Computed values

Within harmonic transition-state theory on optB88-vdW//rev-vdW-DF2, the reaction Ti(CH3)Cl3* → TiCl3* + CH3* on Si-terminated C54-TiSi2(111) precovered with 17.6 H per nm² (1.36 nm² cell) (remark: the same calculation in rev-vdW-DF2 missed its lab check on clean surfaces' barriers; the surface itself rearranges; the layer rearranges into a higher form than its reference, and a lower one may exist; it may split as it lands; the layer has a lower arrangement that the search missed; the barrier may be far too high, as the path may not begin at the reactant's lowest pose; the search may have missed a lower arrangement of the layer; may include a further rebuilding of the surface; only an estimate, as no saddle converged; may be too fast, as any rise to the separated fragments isn't counted) is found to have a log10 of the forward rate constant in s⁻¹ at 200 °C of 4.8, a log10 of the forward rate constant in s⁻¹ at 300 °C of 6.3 and a log10 of the forward rate constant in s⁻¹ at 400 °C of 7.3.
the reaction Pt(acac)2(g) + 6 NH3(g) → Pt(s) + 6 HCN(g) + 4 CO(g) + 13 H2(g) (acac: acetylacetonate) was studied in ωB97M(2) with measured sublimation enthalpies (remark: the same calculation in ωB97M-V missed its lab check), where its heat of reaction at 298 K (ΔH) equals 13.30 eV.
Within LAK on r2SCAN geometries, an O atom (bonded to 3 In and 1 Ga; 2.79 Å from the defect) at an O vacancy holding one H (charge +1; as H on metal; the missing O was bonded to 3 In and 1 Ga; nearest metals In at 2.0 Å, In at 2.4 Å, Ga at 2.5 Å, In at 2.6 Å and In at 2.8 Å) in non-crystalline In-Ga oxide of metal composition In:Ga = 3:1 (remark: such values missed their lab check; a learned potential made the glass; includes a lasting rearrangement of the glass; the sign means little, as η is near 1) is found to have an oxygen-17 quadrupolar coupling C_Q of 2.86 MHz.
Within HISS, V_O near the Al$_{2}$O$_{3}$/In$_{0.5}$Ga$_{0.5}$As(110) interface (0.8 Å into the amorphous Al2O3 from interface 2, the lower (110) face of In0.5Ga0.5As against Al2O3, at a site bonded to 2 Al + 1 Ga) (remark: one site in one model; includes a wider rearrangement of the stack; not converged with the cell's size; the same calculation in HSE06 missed its lab check) is found to have an effective correlation energy U_eff at charge state -1 of 0.42 eV.
Nitrogen on the oxygen site complexed with the hydrogen interstitial in bixbyite diindium trioxide (net spin 1 μB at charge +1 and 0 μB at charge 0, in a metastable form at charge 0) was studied in r2SCAN meta-GGA (remark: one charge is never the lowest (negative U)), where its ΔQ (+1/0) equals 2.49 amu^½ Å and its ΔR$_{max}$ between charge states +1 and 0 equals 0.20 Å.
Within HSE06 hybrid DFT, F on O's site next to a vacancy of Ge in alpha-quartz GeO2 (space group P3121) (charge 0, spin 1/2, about C1 symmetry) is found to have a total spin population on the F atoms of 0.00 electrons, a total spin population on the Ge atoms of -0.01 electrons and a total spin population on the O atoms of 1.01 electrons.
Within optB88-vdW on rev-vdW-DF2 geometries, an ordered monolayer of the carboxylic acid C7H6O2 (R-COOH → RCOO* + H*, R = phenyl, H* on a surface anion) on bare GaN(10-10) (2.43 molecules per nm², 2 per cell) (remark: not checked against measurements) is found to have a reaction energy per molecule relative to the uncoated surface and gas-phase molecules (negative = favorable) of -3.90 eV.
Within PW6B95-D3(BJ)//ωB97X-D3(BJ), the ligand redistribution IrH$_{3}$F$_{3}$(g) + BH$_{3}$(g) → IrH$_{4}$F$_{2}$(g) + BH$_{2}$F(g) (remark: not checked against measurements; a species has a lower, rearranged form; strong spin-orbit coupling is left out; a species is a high-lying quartet, not what would really form) is found to have a ΔH of reaction at 298 K of -159.0 kJ/mol.
Within r2SCAN meta-GGA, V at the Σ3 (112)[1-10] symmetric tilt grain boundary in fcc Cu (substituting on the most open Cu site, one solute atom per 0.63 nm²) (remark: this method missed its lab check) is found to have a solute segregation energy, referenced to a substitutional site in bulk Cu (negative values favour segregation) of -0.16 eV.
Within r2SCAN meta-GGA, an O atom (bonded to 2 Ga and 1 Zn; 3.83 Å from the defect) at an O vacancy (charge 0; the missing O was bonded to 3 Ga; nearest metals Ga at 1.5 Å, Ga at 1.5 Å, Ga at 2.0 Å, Ga at 3.2 Å and Zn at 3.3 Å) in non-crystalline Ga-Zn oxide of metal composition Ga:Zn = 5:1 (remark: such values missed their lab check; a learned potential made the glass; the sign means little, as η is near 1) is found to have an oxygen-17 quadrupolar coupling C_Q of -5.47 MHz and an EFG tensor asymmetry of 1.
Within r2SCAN ΔSCF, an O atom (neighbours Ga at 1.87 Å (which has 4 O), In at 2.14 Å (6 O), In at 2.24 Å (5 O), In at 2.32 Å (4 O); 2.65 Å from the defect) at an O vacancy with one H 2.9 Å away (charge -1; as H on metal; the missing O was bonded to 2 In, 1 Ga and 1 Zn; the metals nearest to the vacant site are Ga at 1.6 Å, In at 1.9 Å, Zn at 2.3 Å, In at 2.3 Å and Zn at 3.0 Å) in amorphous indium gallium zinc oxide with an atomic ratio of In:Ga:Zn = 2:1:1 (remark: not checked against measurements; a learned potential made the glass; it may ionize in a larger cell; metals trap two of the electrons, and in HSE06 such forms are almost never as stable as charge +1; without the cell's charged background, about 0.2 eV higher per unit of positive charge) is found to have a ΔBE(O 1s) relative to the O mean in the defect-free film of -0.33 eV.
Nb on Zr's site next to a vacancy of O in monoclinic ZrO2 (space group P21/c) (charge +2, spin 1/2, on the O site with 3 Zr at a mean 2.09 Å, about C1 symmetry, nucleus: Nb with 6 O at 1.93 to 2.24 Å, part of the defect and with the most spin) was studied in DD-PBE0 on HSE06 geometries (remark: transition-metal guests' couplings missed their lab check; much of the isotropic part may be the PAW potential's error; the PAW potential put a test molecule's isotropic part far off; the orbital term is left out, and may be large), where its ⁹³Nb isotropic hyperfine coupling constant equals 104 MHz.
Within HSE06 hybrid DFT, Hf on Al's site next to Mg on Al's site in θ-Al2O3 (space group C2/m) (charge -1, spin 1/2, on the Al site with 6 O at a mean 1.93 Å and the Al site with 6 O at a mean 1.93 Å, about C1 symmetry, nucleus: Al with 6 O at 1.82 to 1.94 Å, 3.04 Å from the atom with the most spin) (remark: the sign means little, as η is near 1) is found to have a ²⁷Al nuclear quadrupole coupling constant (NQCC) of -3.09 MHz and an asymmetry parameter of the electric-field-gradient (EFG) tensor of 0.94.
Within PBE0-D3(BJ)/SMD//B3LYP-D4, Ge-Si oxidation in Ge(OH)$_{3}$-SiH$_{3}$ (cluster model for SiGe) by peroxyethanoic acid with added HF, aqueous (3 further explicit waters, etchant at 1 mol/L, its parts already together, multistep oxidation) (remark: this method missed its lab check) is found to have a ΔG$_{RC}$ relative to isolated reactants (T = 25 °C) of 16.9 kJ/mol, a G$_{rel}$ of the 1st TS (forming Ge–F bond, 25 °C, zero at separated reactants) of 53.1 kJ/mol, a G(first intermediate, adduct) − G(separated reactants) at 25 °C of 36.4 kJ/mol, a Gibbs energy of the second transition state relative to the separated reactants (Si-F forms and Ge-F breaks, 25 °C) of 63.0 kJ/mol, a G(INT2) − G(separated reactants), bond intact, 25 °C of 42.8 kJ/mol and a Gibbs energy of the third intermediate relative to the separated reactants (with the bond whole, 25 °C) of 40.0 kJ/mol.
Within G0W0@ωB97X-D3(BJ)//ωB97X-D3(BJ), gaseous ZnMe(SiH3) (name: methyl(silyl)zinc) is found to have an ionization energy of occupied level 1, counted from the highest, degenerate levels grouped of 9.2 eV.
Within r2SCAN+rVV10, SiMe4 adsorbed on bare monoclinic HfO2(001) (coverage 0.95 per nm², intact) (remark: the surface is metastable, as it has a lower form) is found to have a shortest C-Hf bond length between adsorbate and surface of 2.75 Å and a largest change in Si-C bond length on adsorption of 0.029 Å.
Within r2SCAN meta-GGA, an interstitial Ir atom in low-density a-SiO$_{2}$ (charge +2, mean over cells' lowest sites) (remark: this method missed its lab check; the glass is a bond-switching model) is found to have a minimum interatomic distance to Ir of 2.02 Å.
Within PBE0-D3(BJ)/SMD//B3LYP-D4 with no outer waters, the aqueous conversion of [MoOCl2(OH)3]²⁻ (distorted octahedral, doublet) to [MoO2Cl2(OH)]²⁻ (trigonal bipyramidal, doublet) (balanced by liquid water) (remark: not checked against measurements) is found to have a standard Gibbs free energy change at 25 °C of -14.8 kJ/mol.
Sb on N's site in wurtzite AlN (space group P63mc) (charge +1, spin 1/2, about C3v symmetry, nucleus: Al with 4 N at 1.85 to 1.95 Å and 1 Al at 2.61 Å, 4.73 Å from the atom with the most spin, mean of 3 alike) was studied in r2SCAN on HSE06 geometries, where its net spin within the atom's Voronoi cell equals 0.007 electrons.
the surface reaction H$_{2}$O_ads → OH_ads + H_ads on Mo(110) with 3.6 × 10¹⁴ cm⁻² of preadsorbed PF$_{3}$ (1.12 nm² cell) was studied in r2SCAN+rVV10//rev-vdW-DF2 (remark: the same calculation in rev-vdW-DF2 missed its lab check on clean surfaces' barriers), where its forward barrier E$_{a}$,fwd, referenced to the adsorbed reactant equals 0.57 eV, its E$_{a}$,rev (from separately adsorbed products) equals 1.97 eV and its ΔΔE_TS (covered − clean, each vs. gas phase) equals -0.10 eV.
gaseous GaCl2(NC4H8) (name: dichloro(pyrrolidino)gallium) was studied in binary-encounter-Bethe (BEB) theory on G0W0 levels//ωB97X-D3(BJ) (remark: not checked against measurements), where its k$_{ion}$ (Maxwellian electrons, k$_{BT}$ = 2 eV) equals 4.7e-16 m³/s, its k$_{ion}$ (Maxwellian electrons, k$_{BT}$ = 3 eV) equals 4.1e-15 m³/s, its k$_{ion}$ (Maxwellian electrons, k$_{BT}$ = 5 eV) equals 2.8e-14 m³/s and its k$_{ion}$ (Maxwellian electrons, k$_{BT}$ = 10 eV) equals 1.5e-13 m³/s.
initially bare ZrN(100), after adsorbing 7.2 Br per nm² (0.84 nm² cell) was studied in r2SCAN+rVV10, where its avg. Bader partial charge, added Br on 2 Zr equals -0.61 e and its average Br–Zr bond length of added Br bonded to 2 Zr equals 2.810 Å.
Within HSE06 (partly with r2SCAN force constants) + T-matrix and Boltzmann transport, hafnium on the silicon site in β-trisilicon tetranitride (space group P6$_{3}$/m, #176) (charge -2, no free-carrier scattering, 1e20 defects/cm³, averaged over directions) (remark: the same calculation in r2SCAN missed its lab check on dopants that give free carriers; the defect's scattering is probably a little low; this method makes the pure crystal's conductivity far too high) is found to have a Δ(1/κ) at 300 K of 16 m K/kW.
A C atom (in C12H33HfN4; bonded to 3 H and C; one of 4 alike) of reacted Hf(NEtMe)4 (turned into C12H33HfN4 (with H from the slab, on Ga and O)) on am-InGaZnO$_{4}$ with a surface OH concentration of 6.9 per nm² (coverage 0.43 per nm²) was studied in r2SCAN ΔSCF on r2SCAN+rVV10 geometries (remark: its lab check passed, but had no case like this; one small patch, and a learned potential made the glass; the surface is metastable, as it has a lower form; other products may be lower), where its C 1s binding energy (referenced to the vacuum level of the adsorbate-free surface, calibrated to one measured line) equals 289.68 eV.
The band of the Si-O stretch of OH bonded to Si (one mode per cell) at the reacting site after the step O-HfCl3* + H2S → O-HfCl2(SH)* + HCl (earlier: HfCl4 binds at O-H and loses Cl as HCl) on SiO$_{2}$(101) (α-cristobalite, 4.9 single silanols/nm²) (1.6 nm² cell) was studied in rev-vdW-DF2 (remark: such values missed their lab check in r2SCAN+rVV10; the product may have lower forms), where its harmonic wavenumber equals 921 cm⁻¹.
An ordered monolayer of the carboxylic acid C8H8O2 (R-COOH → RCOO* + ½ H2, R = benzyl) on bare Al(111) (4.84 molecules per nm², 2 per cell) was studied in r2SCAN+rVV10 on rev-vdW-DF2 geometries (remark: not checked against measurements; a thicker slab binds a little more weakly), where its reaction energy per molecule relative to the uncoated surface and gas-phase molecules (negative = favorable) equals -2.16 eV.
The reaction GaH3* → Ga vacancy + GaH3(g) at a top Ga atom (originally bonded to 5 F) on GaF3(01-12) at its fivefold site (2.01 nm² cell) was studied in RPBE//r2SCAN+rVV10 (remark: not checked against measurements; a state may be metastable), where its desorption energy of the volatile etch product equals 1.17 eV.
Within PW6B95-D3(BJ)//ωB97X-D3(BJ), an intermediate of the gas-phase ligand exchange MoH(O)2Br + BH3 → MoH2(O)2 + BH2Br (singlet, whose only reacting bonds are the old Mo-Br and the new Mo-H, off the path) (remark: not checked against measurements) is found to have an enthalpy relative to the separated reactants at 298 K of -159.5 kJ/mol.
Within RPBE//rev-vdW-DF2, the decomposition of *HCOOH to *HCO and *OH on CO-modified Ru(0001) (CO coverage 5.9 nm⁻²) (1.02 nm² cell) (remark: any barrier to entering the layer is left out) is found to have a transition-state energy relative to the gas-phase reactant of 0.85 eV.
Zirconium on the aluminum site in AlGa$_{7}$As$_{8}$ (space group F$\bar{4}$3m, #216) (an ordered alloy) was studied in r2SCAN meta-GGA, where its Q$_{Bader}$(Zr), q = +1 equals 1.78 e and its Q$_{Bader}$(Zr), q = 0 equals 1.60 e.
A Zn atom (bonded to 4 O; 3.23 Å from the defect) at an O vacancy (charge 0; the missing O was bonded to 1 Ga and 2 Zn; nearest metals Ga at 1.5 Å, Zn at 1.5 Å, Zn at 2.2 Å, Zn at 3.2 Å and Zn at 3.6 Å) in non-crystalline Ga-Zn oxide of metal composition Ga:Zn = 1:5 was studied in r2SCAN meta-GGA (remark: not checked against measurements; a learned potential made the glass; with the core hole its sign may differ), where its Zn 1s XPS binding energy shift (initial-state approximation) referenced to the mean of all Zn sites in the defect-free film equals -0.56 eV and its initial-state Zn 1s core-level binding energy shift relative to the same atom in the defect-free structure equals 0.01 eV.
A surface C atom (bonded to 3 Si, and to Si of the adsorbate; 0.1 Å above the adsorbate-free surface's top heavy atom) beside reacted SiCl4 (split into Cl3Si (on C and Si) and Cl (on Si)) on clean hexagonal 4H-SiC(11$\bar{2}$0) (coverage 0.93 per nm²) was studied in r2SCAN+rVV10 (remark: other products may be lower), where its smallest bonded C–Si distance equals 1.86 Å, its largest bond length d(C–Si) equals 1.98 Å and its surface–adsorbate C–Si bond length equals 1.83 Å.